Calculated properties

monoclinic ordered AgInSe$_{1.5}$S$_{0.5}$ (C2, No. 5), mobile holes (h⁺)
functional: r2SCAN with spin–orbit coupling
remark: The undoped crystal's own electrons and holes change the coefficient by 10 μV/K or more up to 10¹⁸ per cm³ at 600 K and up to 10¹⁹ at 900 K, and the second set's often at heavier doping and lower temperature too. Those values, of which some even have their sign reversed, hang on the gap, and on giving electrons and holes the same relaxation time. r2SCAN usually makes a gap too narrow. HSE06 gives these bands a gap of 1.15 eV
Seebeck coefficient (1e+18 cm⁻³ doping, 900 K): -66 μV K⁻¹
Seebeck coefficient (1e+19 cm⁻³ doping, 900 K): 467 μV K⁻¹
Seebeck coefficient (1e+20 cm⁻³ doping, 900 K): 312 μV K⁻¹
Seebeck coefficient (1e+21 cm⁻³ doping, 900 K): 153 μV K⁻¹